Rb2WClBr5 [I4mm]; mBEEF; volume 33.2 Å³/atom
K2NiF4-type K₂CoF₄; PBEsol; volume 15.0 Å³/atom
TaPt₂SeS₄Te [No. 8]; rev-vdW-DF2; volume 20.9 Å³/atom
Ge₃Sn₃Si₂ [No. 8]; GFN1-xTB (tight binding); volume 26.4 Å³/atom
CoNiB₂ [No. 6]; r2SCAN; volume 7.8 Å³/atom
Ti₃CuPt₂ [No. 123]; PET-OMAD-S (machine-learned potential); volume 14.6 Å³/atom
K₄AuCuAs₂ [No. 12]; AM05+U; volume 28.5 Å³/atom
Cd₃Zn₃S₂Te₂Se₂ [No. 6]; r2SCAN; volume 26.4 Å³/atom
B₇N₄P₃ [No. 8]; HSE06+D3; volume 12.1 Å³/atom
ScMo₂Al₄ [No. 139]; r2SCAN; volume 16.5 Å³/atom
LaOH [No. 166]; HSE06; volume 15.6 Å³/atom
RhNi3Al4 [P4/mmm]; r²SCAN+rVV10; volume 12.1 Å³/atom
AgAlSSe [No. 9]; HSE06; volume 23.0 Å³/atom
InGaAl₄N₂P₄ [No. 8]; r2SCAN; volume 17.5 Å³/atom
Zr₂PtGeSi [No. 12]; PET-OMat-S (machine-learned potential); volume 17.7 Å³/atom
MgZn₄Cd₃S₂Se₂Te₄ [No. 1]; MACE-MPA-0+D3(BJ) (machine-learned potential); volume 27.2 Å³/atom